Calculated properties

According to ωB97M-V/SMD//B3LYP-D4, transition state 2 of the aqueous-phase GaCl₂(H₂O)-AsH₂ + HBr reaction (Ga–As scission, cluster model of GaAs) (3 further explicit waters, etchant at 1 mol/L, its parts already together, a path on which the metal first binds the new group; at this point: H transfer) has a WBI of the Ga–As bond to the leaving group of 0.82, an intrinsic atomic orbital partial charge on the central gallium atom of 0.60 e and a charge of the departing As atom in the intrinsic atomic orbital basis of 0.21 e.